DFT results

At the HSE06 level, a single As vacancy near where Al₂O₃ meets the Ga-terminated (001) face of GaAs (site 7.6 Å inside GaAs from interface 1, where the upper (001) face of GaAs, terminated by cations, meets Al₂O₃, with 4 Ga nearest neighbours) (remark: one site in one model; a metastable level; this method missed its lab check) shows an E_T,vert(+3→+2) − E_V(GaAs) of 0.43 eV, an E_relax after vertical transition (+3 → +2) of 0.40 eV, an E_T,vert(+2→+3) − E_V(GaAs) of -0.51 eV, an E_relax after vertical transition (+2 → +3) of 0.54 eV and a configuration-coordinate difference ΔQ between the +3 and +2 charge states of 5.4 amu^½ Å.